DFT results

When HfSiSn2O8 in Immm is calculated with AM05 (remark: doubtful: it includes the strain energy of another functional's geometry), the energy of mixing from HfSnO4 and SiSnO4 in the Cmmm structure is 34.89 meV/atom.